Computed values

With ωB97X-D3(BJ), we obtain for the gas-phase oxidative addition of SiH2Cl2 to NiCl2 to form Ni(SiH2Cl)Cl3 (remark: a species has a lower, rearranged form; an atom bridges the metal and another atom in the product; a species is a high-lying quintet, not what would really form) a Hirshfeld atomic charge q(Ni) in the product of 0.31 e.